r²SCAN+U gives Li3CoMnO5 (space group C2/m) an atomic volume of 8.1 Å³ per atom.
r²SCAN+U gives FeSb4O12 (space group P1) a single-crystal elastic constant C11 of 202 GPa, a single-crystal elastic constant C12 of 95.1 GPa, a single-crystal elastic constant C13 of 37.7 GPa, a single-crystal elastic constant C22 of 224 GPa, a single-crystal elastic constant C23 of 53.9 GPa and a single-crystal elastic constant C33 of 287 GPa.
r²SCAN gives CaB2O4(I) a n(B 2p) per atom summed over filled states of 1.1, a boron 2p band centre (filled states only, valence band top at zero) of -4.76 eV, a n(O 2p) per atom summed over filled states of 5.0 and an oxygen 2p band centre (filled states only, valence band top at zero) of -2.72 eV.
GW (G0W0@r²SCAN) gives Ag2MgSnTe4 (space group I-4) a calculated direct band gap of 1.19 eV, a Z_VBM of 0.74, a QP weight at the CBM of 0.76, a calculated SOC-corrected band gap of 1.01 eV and a calculated spin-orbit-corrected direct band-gap energy of 1.01 eV.
r²SCAN gives GdCuAl (space group P-62m) a single-crystal elastic constant C11 of 136 GPa, a single-crystal elastic constant C12 of 45.1 GPa, a single-crystal elastic constant C13 of 69.5 GPa, a single-crystal elastic constant C33 of 127 GPa and a single-crystal elastic constant C44 of 69.4 GPa.
r²SCAN predicts that Y2FeRh2Ir2B4 (space group Fmmm) has an unscreened Drude plasma energy of 2.88 eV, an unscreened plasma energy (minimum over polarisation directions) of 2.80 eV, a lowest plasmon energy ħω_pl of 17.75 eV, a solar absorptivity of the opaque material of 47 %, a T_vis of a 10 nm film of 23 % and a hyperbolic bandwidth of 0.00 eV.
r²SCAN predicts that LaMg5Ni2 (space group Immm) has a single-crystal elastic constant C11 of 65.4 GPa, a single-crystal elastic constant C12 of 44.7 GPa, a single-crystal elastic constant C13 of 44.3 GPa, a single-crystal elastic constant C22 of 99.1 GPa, a single-crystal elastic constant C23 of 31.1 GPa and a single-crystal elastic constant C33 of 86.2 GPa.
r²SCAN gives Sc2PtGa3 (space group Pmm2) a n(Ga 4p) per atom summed over filled states of 2.4 and a mean energy of the filled gallium 4p states measured from the Fermi level of -3.37 eV.
r²SCAN gives recoil-free γ-ray resonance absorption by iridium-193 in BaRhIrZn (space group R3m) an Ir IS vs. Ir metal of 0.90 mm/s.
r²SCAN+U predicts that LiNiAsO4 (space group Imma) has an electron effective mass m_n* (density of states) of 0.43 m_0, a 300 K effective density of conduction-band states N_C of 7e+18 per cm³, a separation between the lowest conduction band and the next one of the same spin of 0.35 eV, an effective mass of holes of 2.6 m_0, a m*_DOS,h of 3.6 m_0 and an effective valence band density of states (300 K) of 1.7e+20 per cm³.
r²SCAN predicts that MgZr2TaN4 (space group P2/m) has a wavelength of the dip in reflectivity of 410 nm and a reflectance at the dip minimum of 11 %.
r²SCAN+rVV10 gives KEuS2 (space group R-3m) a potassium electric field gradient (V_zz) of -1.45 ×10²¹ V/m², an electric field gradient asymmetry η at the potassium nucleus of 0.00, a K NQCC (absolute value) of 2.12 MHz, a highest nuclear quadrupole resonance frequency of potassium of 1.06 MHz, a sulfur electric field gradient (V_zz) of 1.52 ×10²¹ V/m² and an electric field gradient asymmetry η at the sulfur nucleus of 0.00.
r²SCAN gives ScPt7Si2 (space group I4/mmm) a 3d-projected local density of states at the Fermi level per eV per scandium atom of 0.16, a 5d-projected local density of states at the Fermi level per eV per platinum atom of 0.21 and a 3p-projected local density of states at the Fermi level per eV per silicon atom of 0.19.
r²SCAN predicts that Cr6GaSi (space group Pm-3) (remark: With all its spins parallel, the crystal lies 53 meV per spin above this order in r2SCAN, which is far less than in the model. So its spins don't follow the model, and none of these values can be relied on) has an average spin moment per Cr atom including induced moments of 1.91 Bohr magnetons.
r²SCAN predicts that CaYCu4Si4 (space group P4/mmm) has a perceptual lightness L* of 73, a color coordinate a* of -1, a CIELAB b* (+ yellow, − blue) of 3 and a CIE 1976 a,b chroma of 3.
r²SCAN predicts that La2Pd4In5 (space group Fmmm) has a lanthanum electric field gradient (V_zz) of 11.7 ×10²¹ V/m², an electric field gradient asymmetry η at the lanthanum nucleus of 0.27, a La NQCC (absolute value) of 58.3 MHz, a highest nuclear quadrupole resonance frequency of lanthanum of 12.4 MHz, a palladium electric field gradient (V_zz) of -3.60 ×10²¹ V/m² and an electric field gradient asymmetry η at the palladium nucleus of 0.41.
r²SCAN gives BiAuOSe (space group P21) a r2SCAN gap without SOC of 1.41 eV.
r²SCAN gives La3Mg2Sn4 (space group C2/m) a nearest-neighbour bond length d(Mg–Sn) of 2.79 Å and a nearest-neighbour bond length d(La–Sn) of 3.31 Å.
r²SCAN predicts that UPt2 (space group Cmcm) has an average U Bader charge of 1.76 e and an average Pt Bader charge of -0.88 e.
HSE06 predicts that FeCl4 (space group Cmmm) has a calculated bandgap energy of 0.00 eV.
r²SCAN predicts that ordered MgIn0.5Al0.5 (space group R-3m) has an absorption cross section per unit volume of a small sphere in water from 400 to 700 nm of 5.9 μm²/μm³ and an absorption cross section per unit volume of a small sphere in water from 700 to 1350 nm of 1.9 μm²/μm³.
r²SCAN predicts that Mg2PtAl3 (space group P63/mmc) has a D(E_F) of 0.27 per eV per atom.
r²SCAN+rVV10 predicts that rock-salt YSb has a nearest-neighbour bond length d(Y–Sb) of 3.09 Å.
r²SCAN+U+rVV10 predicts that Mn3FeCl8 (space group C2/m) has an effective mass of electrons of 4.80 m_0.